{"formula": "TaSrNO2", "sg": "P4mm", "xc": "DFT-HSE06", "remark": "doubtful: two programs disagree under PBEsol", "calculated band gap [eV]": 2.64, "experiment": "TaSrNO2 (perovskite, I4/mcm): optical gap = 2.1 eV (powder, 298 K, diffuse reflectance onset)"}
{"formula": "AlIn4Sb2P3", "sg": "Cm", "xc": "DFT-r2SCAN", "average distance between Sb and its 4 nearest neighbours [angstrom]": 2.760, "average distance between P and its 4 nearest neighbours [angstrom]": 2.553}